Computed values

Crystal	Symmetry	Case	Method	Remark	Result
an extra Mn atom in organosilicate glass (SiCOH) with one methyl group to each Si	-	charge 0, mean over cells' lowest sites	PBEsol on r²SCAN geometries	not checked against measurements; the glass is a bond-switching model	heat of solution relative to bulk Mn 3.34 eV; solution energy relative to an isolated Mn atom -1.21 eV
RuTi	Pm-3m	Si substituting for Ti (Si_Ti), chemical potentials bounded by the elemental phases or spontaneous vacancy formation, competing compounds not considered	optB86b-vdW on r²SCAN geometries	not checked against measurements	Si impurity formation energy in the Ru-rich limit, referenced to bulk Si -1.69 eV; Si impurity formation energy in the Ti-rich limit, referenced to bulk Si -0.17 eV
hafnium diboride	P6/mmm	Zr substituting for Hf (Zr_Hf)	RPBE on r²SCAN geometries	not checked against measurements; may not be converged with the cell's size	dissolution energy of Zr with elemental bulk Zr and Hf as reference states -0.06 eV
purple plague	Fm-3m	Br interstitial defect (Br_i), most stable site, Br next to 4 Al and 1 Au, host Au displaced off the lattice sites, Br taken from HBr with release of H2	r²SCAN+rVV10 on rescaled r²SCAN geometries	not checked against measurements; the lowest interstitial has a host atom off its site, which may take a high barrier to reach; in the undisturbed crystal it would dissolve less, bind to vacancies much more strongly and perhaps move faster	E_sol (no ZPE) 3.34 eV; dissolution energy with r2SCAN zero-point correction 3.33 eV
ditantalum nitride	P-31m	Sc substituting for Ta (Sc_Ta)	PBEsol on r²SCAN geometries	not checked against measurements	dissolution energy of Sc with elemental bulk Sc and Ta as reference states -0.81 eV
Ta2AlC	P63/mmc	Si interstitial defect (Si_i)	RPBE on r²SCAN geometries	not checked against measurements	heat of solution of Si from bulk silicon 1.90 eV
added Zr atom in a-Ni50Ta50	-	geometry-optimized from the largest cavities, site average	r2SCAN	not checked against measurements; a learned potential made the glass	heat of solution relative to bulk Zr 0.71 eV; insertion energy at the transition state of the easiest hop, with respect to bulk Zr 2.42 eV
copper dialuminide	I4/mcm	Y substituting for Cu (Y_Cu)	r2SCAN	not checked against measurements	dissolution energy of Y with elemental bulk Y and Cu as reference states 2.54 eV
added Ti atom in a-ZrB2	-	geometry-optimized from the largest cavities, site average	RPBE on r²SCAN geometries	not checked against measurements; a learned potential made the glass	heat of solution relative to bulk Ti 0.01 eV
tantalum disilicide	P6222	Zr substituting for Ta (Zr_Ta)	optB86b-vdW on r²SCAN geometries	not checked against measurements	dissolution energy of Zr with elemental bulk Zr and Ta as reference states -0.27 eV
titanium disilicide	Fddd	Sc substituting for Si (Sc_Si), chemical potentials bounded by the elemental phases or spontaneous vacancy formation, competing compounds not considered	optB86b-vdW on r²SCAN geometries	not checked against measurements	Sc impurity formation energy in the Ti-rich limit, referenced to bulk Sc 0.21 eV; Sc impurity formation energy in the Si-rich limit, referenced to bulk Sc 1.03 eV
rhodium aluminide	Pm-3m	Sb substituting for Rh (Sb_Rh), chemical potentials bounded by the elemental phases or spontaneous vacancy formation, competing compounds not considered	optB86b-vdW on r²SCAN geometries	not checked against measurements; may not be converged with the cell's size	Sb impurity formation energy in the Rh-rich limit, referenced to bulk Sb 5.14 eV; Sb impurity formation energy in the Al-rich limit, referenced to bulk Sb 3.41 eV
niobium diboride	P6/mmm	Hf substituting for Nb (Hf_Nb)	r2SCAN	not checked against measurements; the ideal crystal is unstable in this method	dissolution energy of Hf with elemental bulk Hf and Nb as reference states -0.93 eV
platinum dialuminide	Fm-3m	Rh substituting for Al (Rh_Al)	RPBE on r²SCAN geometries	not checked against measurements	dissolution energy of Rh with elemental bulk Rh and Al as reference states 1.19 eV
MoSi2	I4/mmm	Cd on Mo's site	RPBE on r²SCAN geometries	not checked against measurements; may not be converged with the cell's size	dissolution energy of Cd with elemental bulk Cd and Mo as reference states 4.86 eV
Ni2Al3	P-3m1	Sb substituting for Al (Sb_Al), lowest-energy inequivalent site, rich limits bounded by the elemental phases or spontaneous vacancy formation, competing compounds not considered	RPBE on r²SCAN geometries	not checked against measurements	Sb impurity formation energy in the Ni-rich limit, referenced to bulk Sb -0.11 eV; Sb impurity formation energy in the Al-rich limit, referenced to bulk Sb 0.88 eV